DFT results

LAK on r2SCAN geometries predicts that an O atom (bonded to 1 In, 1 Ga and 2 Zn; 2.57 Å from the defect) at interstitial H (charge +1; as a hydroxyl; nearest metals In at 2.3 Å, Zn at 2.4 Å, Zn at 2.4 Å, Ga at 2.7 Å and In at 2.8 Å) in a-InGaZnO<sub>4</sub> obtained at a quenching rate of 3 K ps⁻¹ (remark: such values missed their lab check; a learned potential made the glass; includes a lasting rearrangement of the glass) has a ¹⁷O NMR quadrupolar coupling parameter C_Q of -3.15 MHz.

LAK on r2SCAN geometries gives an O atom (bonded to 1 Ga and 2 Zn; 3.09 Å from the defect) at interstitial H (charge -1; as H on metal; nearest metals Ga at 1.6 Å, Ga at 2.2 Å, Ga at 3.0 Å, Zn at 3.1 Å and Zn at 3.3 Å) in amorphous gallium-zinc oxide (1:1 Ga:Zn) (remark: such values missed their lab check; a learned potential made the glass; usually not the lowest form at this charge) a ¹⁷O NMR quadrupolar coupling parameter C_Q of -3.04 MHz.

r²SCAN gives an O atom (neighbours Zn at 2.00 Å (which has 5 O), In at 2.16 Å (6 O), In at 2.20 Å (6 O), In at 2.21 Å (6 O); 3.61 Å from the defect) at an O vacancy holding one H (charge -1; as H on metal; the missing O was bonded to 4 In; nearest metals In at 1.7 Å, In at 2.2 Å, In at 2.3 Å, In at 2.6 Å and In at 3.7 Å) in amorphous indium gallium zinc oxide with an atomic ratio of In:Ga:Zn = 5:1:6 (remark: such values missed their lab check; a learned potential made the glass; it may ionize in a larger cell; metals trap two of the electrons, and in HSE06 such forms are almost never as stable as charge +1) a ¹⁷O NMR quadrupolar coupling parameter C_Q of 2.47 MHz and an asymmetry parameter of the nuclear quadrupole interaction of 0.03.

LAK on r2SCAN geometries gives an O atom (bonded to 2 In, 1 Ga and 1 Zn; 2.92 Å from the defect) at an O vacancy holding two H (charge +2; as one H on metal and a hydroxyl; the missing O was bonded to 2 In, 1 Ga and 1 Zn; nearest metals In at 2.0 Å, In at 2.2 Å, Ga at 2.2 Å, Zn at 2.9 Å and Ga at 3.4 Å) in amorphous indium gallium zinc oxide with an atomic ratio of In:Ga:Zn = 3:1:2 (remark: such values missed their lab check; a learned potential made the glass) a ¹⁷O NMR quadrupolar coupling parameter C_Q of 3.31 MHz.

r²SCAN gives an O atom (bonded to 3 Ga; 3.32 Å from the defect) at an O vacancy (charge 0; the missing O was bonded to 3 Ga; nearest metals Ga at 1.6 Å, Ga at 1.6 Å, Ga at 2.4 Å, Ga at 3.2 Å and Zn at 3.4 Å) in amorphous indium gallium zinc oxide with an atomic ratio of In:Ga:Zn = 1:2:1 (remark: such values missed their lab check; a learned potential made the glass) a ¹⁷O NMR quadrupolar coupling parameter C_Q of 6.04 MHz and an asymmetry parameter of the nuclear quadrupole interaction of 0.08.

LAK on r2SCAN geometries predicts that an O atom (bonded to 4 Zn at 1.92 to 2.18 Å) in amorphous gallium-zinc oxide (1:5 Ga:Zn) (pristine structure from quench run 2) (remark: such values missed their lab check; a learned potential made the glass) has a ¹⁷O NMR quadrupolar coupling parameter C_Q of -1.76 MHz.

HSE06 on r2SCAN geometries predicts that an O atom (bonded to 1 In, 1 Ga and 2 Zn; 3.09 Å from the defect) at an O vacancy (charge 0; the missing O was bonded to 1 In and 3 Zn; nearest metals Zn at 1.5 Å, Zn at 1.7 Å, In at 1.9 Å, Zn at 2.5 Å and Zn at 3.6 Å) in amorphous In-Ga-Zn oxide (In:Ga:Zn = 1:1:4) (remark: such values missed their lab check; a learned potential made the glass) has a ¹⁷O NMR quadrupolar coupling parameter C_Q of 2.78 MHz.

r²SCAN predicts that an O atom (bonded to 3 In and 1 Zn; 3.93 Å from the defect) at interstitial H (charge +1; as a hydroxyl; nearest metals Ga at 2.4 Å, In at 2.7 Å, Ga at 2.8 Å, In at 2.8 Å and In at 2.8 Å) in amorphous indium gallium zinc oxide with an atomic ratio of In:Ga:Zn = 4:2:3 (remark: such values missed their lab check; a learned potential made the glass) has a ¹⁷O NMR quadrupolar coupling parameter C_Q of -2.01 MHz and an asymmetry parameter of the nuclear quadrupole interaction of 0.76.

LAK on r2SCAN geometries gives an O atom (bonded to 2 Ga and 1 Zn at 1.83 to 1.95 Å) in amorphous In-Ga-Zn oxide (In:Ga:Zn = 1:3:2) (defect-free, quenched sample 3) (remark: such values missed their lab check; a learned potential made the glass) a ¹⁷O NMR quadrupolar coupling parameter C_Q of 4.83 MHz.

HSE06 on r2SCAN geometries predicts that an O atom (bonded to 1 In and 3 Ga; 3.61 Å from the defect) at interstitial H (charge -1; as a hydroxyl; nearest metals In at 2.4 Å, In at 2.5 Å, Ga at 2.8 Å, In at 2.9 Å and In at 3.0 Å) in amorphous indium-gallium oxide (1:1 In:Ga) (remark: such values missed their lab check; a learned potential made the glass; it may ionize in a larger cell; metals trap two of the electrons, and in HSE06 such forms are almost never as stable as charge +1; includes a lasting rearrangement of the glass) has a ¹⁷O NMR quadrupolar coupling parameter C_Q of -2.84 MHz.

LAK on r2SCAN geometries gives an O atom (bonded to 2 In and 2 Zn at 1.90 to 2.19 Å) in amorphous indium gallium zinc oxide with an atomic ratio of In:Ga:Zn = 5:1:3 (pristine structure from quench run 1) (remark: such values missed their lab check; a learned potential made the glass) a ¹⁷O NMR quadrupolar coupling parameter C_Q of 1.32 MHz.

HSE06 on r2SCAN geometries gives an O atom (bonded to 1 In, 1 Ga and 1 Zn; 2.62 Å from the defect) at an O vacancy holding two H (charge 0; as two H on metals; the missing O was bonded to 2 Ga and 1 Zn; nearest metals Ga at 1.9 Å, Zn at 1.9 Å, Ga at 2.2 Å, Ga at 2.8 Å and In at 3.6 Å) in amorphous In-Ga-Zn oxide (In:Ga:Zn = 2:1:1) (remark: such values missed their lab check; a learned potential made the glass; includes a lasting rearrangement of the glass) a ¹⁷O NMR quadrupolar coupling parameter C_Q of 5.26 MHz.

HSE06 on r2SCAN geometries gives an O atom (bonded to 2 In and 1 Ga at 1.84 to 2.38 Å) in amorphous indium-gallium oxide (3:1 In:Ga) (pristine structure from quench run 1) (remark: such values missed their lab check; a learned potential made the glass) a ¹⁷O NMR quadrupolar coupling parameter C_Q of 5.42 MHz.

r²SCAN predicts that an O atom (bonded to 2 Ga and 1 Zn at 1.84 to 1.89 Å) in amorphous indium gallium zinc oxide with an atomic ratio of In:Ga:Zn = 3:2:1 (pristine structure from quench run 2) (remark: such values missed their lab check; a learned potential made the glass) has a ¹⁷O NMR quadrupolar coupling parameter C_Q of 4.87 MHz and an asymmetry parameter of the nuclear quadrupole interaction of 0.40.

r²SCAN gives an O atom (bonded to 3 In and 1 Zn; to 4 In and 1 Zn without the defect; 3.78 Å from the defect) at interstitial H (charge -1; as H on metal; nearest metals Zn at 1.7 Å, In at 1.8 Å, Zn at 2.7 Å, Zn at 2.8 Å and Zn at 2.8 Å) in amorphous indium-zinc oxide (1:1 In:Zn) (remark: such values missed their lab check; a learned potential made the glass; usually not the lowest form at this charge) a ¹⁷O NMR quadrupolar coupling parameter C_Q of 3.62 MHz and an asymmetry parameter of the nuclear quadrupole interaction of 0.47.

HSE06 on r2SCAN geometries gives an O atom (bonded to 1 In, 1 Ga and 1 Zn at 1.80 to 2.14 Å) in amorphous indium gallium zinc oxide with an atomic ratio of In:Ga:Zn = 1:1:2 (pristine structure from quench run 4) (remark: such values missed their lab check; a learned potential made the glass) a ¹⁷O NMR quadrupolar coupling parameter C_Q of 5.90 MHz.